Calculated properties

Q: What does vdW-DF-C09 give for WO3 (Pm-3m)?
A: The lowest optical-branch frequency at the BZ center (negative for an imaginary mode) is -249.2 cm⁻¹.

Task: estimate the PBE+D3(BJ) result for InGaAsSb (R3m) (-1.5% isotropic strain within the (0001) plane).
Answer: DOS within ~0.2 eV of E_F 0.109 states/eV per atom

Q: What does DFT-LDA give for WMoS2Se2 (P3m1) (+1% uniaxial strain along [11-20]) (remark: doubtful)?
A: The conduction-band effective mass is 0.52 m_e.

Q: What does PET-MAD-S 1.6 (machine-learned potential) give for SnZr2N4 (Imma)?
A: The lowest optical-branch frequency at the BZ center (negative for an imaginary mode) is 90.32 cm⁻¹.

Q: What does GFN1-xTB (tight binding) give for ordered Si0.5Sn0.5 (P6_3mc)?
A: The energy difference ΔE with respect to the Pmma phase is 543.8 meV atom⁻¹.

Q: What does SCAN give for a sheet of SnPtSe4 (on the lattice of SnPtS4)?
A: The E_vac − E_VBM is 5.42 eV.

Q: What does DFT (PBE) give for RhAl4 (I4/m)?
A: The DOS within ~0.2 eV of E_F is 0.350 states/eV per atom.

Task: estimate the r2SCAN+SOC result for a 2D sheet of HfTe2I2.
Answer: calculated lowest direct band-gap energy E_dir 1.282 eV